Computed values

We ran HSE06 on a neutral indium-on-nickel antisite in NiAu<sub>2</sub>In (P4/mmm, No. 123) (simulation box of 32 atoms) and found that its average DOS within approximately ±0.4 eV of the Fermi level is 0.354 states/eV per atom.

When substitutional tantalum on the tungsten site in WIr<sub>3</sub> (Pm-3m, No. 221) (1/8 substitution) is calculated with vdW-DF2 (remark: doubtful: it includes the strain energy of another functional's geometry), the ΔE<sub>sub</sub> is -1.81 eV.

We ran r²SCAN+rVV10 on Ge substituting for Sb (site 2 of 4) in In3Al2PSb4 (R3m) (1 in 16) and found that its ΔE<sub>sub</sub> is 0.69 eV.

When CrB (Cmcm) is measured, the band gap is 0 eV (orthorhombic, Bf type, metallic, no gap). When orthorhombic CrB is calculated with optB86b-vdW, the calculated band gap E<sub>g</sub> is 0.00 eV.